r²SCAN gives the (110) surface of rubidium hexafluorosilicate (Rb2SiF6) [Fm-3m] (slab thickness = 5.9 Å) a surface energy of 0.21 J/m².
HSE03 predicts that MnCo2Zn [Fm-3m] has a computed band gap of 0.00 eV.
WC gives Zr3N2 [R-3c] a computed band gap of 0.00 eV.
LDA gives Cs2PdTe2 (010) [Immm] (slab thickness = 8.2 Å) an ionization potential of 3.63 eV.
HSE06 predicts that neutral Y_{Sc} in YSc2N [R-3m] (36-atom supercell) has a density of states within about 0.4 eV of the Fermi level of 0.786 states/eV per atom.
HSE12 gives Cd2Si2Sb3As [C2] a mean electron effective mass of 0.08 electron masses.
BEEF-vdW gives Mn2FeAl [F-43m] (remark: doubtful: a reported test of magnetic order or of stability may not show what is said of it) a largest spin moment on one atom of 3.013 μB.
r2SCANh predicts that neutral V_{Zn} (site 2 of 2) in MgZn3Si2O8 [C2] (28-atom supercell) (remark: doubtful: the k-mesh, or the interpolation on it, may be too coarse) has a computed gap between filled and empty levels of 0.283 eV.